Calculated properties

Cd8Se4TeS3 [R3m, rhombohedral] was studied in PET-OMAD-S (machine-learned potential), where its ΔE_f equals -0.55 eV atom⁻¹.

δ′-niobium nitride [P6_3/mmc, hexagonal] was studied in PBE+D2 (remark: doubtful: it includes the strain energy of another functional's geometry), where its ΔE_f equals -1.27 eV atom⁻¹. In the lab, NbN (hexagonal) shows a formation enthalpy of -56.8 kcal/mol.

Within DFT-PBEsol, ZrSiC2 [P6_3mc, hexagonal] is found to have a ΔE_f of 0.00 eV atom⁻¹.

Within DFT-PBE, WMo [Cmmm] (remark: doubtful: it includes the strain energy of another functional's geometry) is found to have a ΔE_f of 0.01 eV atom⁻¹.

AuIn4 [Ccce, orthorhombic] was studied in DFT-PBE, where its ΔE_f equals -0.12 eV atom⁻¹.

K2Y2S3O [Pm] was studied in DFT-PBEsol, where its ΔE_f equals -2.11 eV atom⁻¹.

FeCo2Pd [P4mm] was studied in DFT-PBE, where its ΔE_f equals 0.02 eV atom⁻¹.

Zn4TeSe2S [P-42m, tetragonal] was studied in PBE+D3 (remark: doubtful: it includes the strain energy of another functional's geometry), where its ΔE_f equals -0.65 eV atom⁻¹.

Within DFT (LDA), Al7GaTe4Se4 [R3m, rhombohedral] (remark: doubtful: it includes the strain energy of another functional's geometry) is found to have a ΔE_f of -0.49 eV atom⁻¹.

Within DFT (LDA), TaNb3V2C6 [C2/m] (remark: doubtful: it includes the strain energy of another functional's geometry) is found to have a ΔE_f of -0.61 eV atom⁻¹.

Within PBE+D3, an atomically thin sheet of AlGa5Se6 (remark: doubtful: it includes the strain energy of another functional's geometry) is found to have a ΔE_f of -0.57 eV atom⁻¹.

A sheet of BaSrBi4O8 was studied in DFT-PBE, where its ΔE_f equals -1.69 eV atom⁻¹.